{"compound": "methyl-functionalized amorphous SiO2 (model of SiOCH) with 2.8 Si-CH3/nm² and 1.4 OH/nm²", "system": "reaction OH* + aniline → NHPh* + H2O, 1.45 nm² periodic slab model", "method": "r2SCAN+rVV10", "remark": "one patch of a glass that a learned potential made; the slab may have a lower form", "QTAIM charge of the reacting Si atom at the transition state [e]": 3.32, "QTAIM charge of the reacting O atom at the transition state [e]": -1.29, "QTAIM charge of the reacting N atom at the transition state [e]": -1.47, "QTAIM charge of the reacting H atom at the transition state [e]": 0.57}
{"compound": "(0001) surface of β-Si3N4 with 6.0 NH2 nm⁻² and 6.0 NH nm⁻²", "system": "etch step (*N)SiF3 + HF(g) + HF(g) → *NH + HF(g) + SiF4(g) (HF breaking the last Si-N back bond, with a second HF as the proton's relay; once the site has reacted with 2 HF; the site also has a dative bond), in-plane supercell area: 1.50 nm2", "method": "r2SCAN+rVV10", "remark": "the reference surface relaxed to a lower form; the saddle covers only a later part of the step", "Bader atomic charge of the reacting silicon atom in the transition-state structure [e]": 3.33, "Bader atomic charge of the reacting nitrogen atom in the transition-state structure [e]": -2.33}